First-principles data

CuInGa4S8 (space group P-42m) (on the lattice of CuInGa4Se8) was studied in hybrid DFT (HSE06), where its calculated band gap Eg equals 1.51 eV.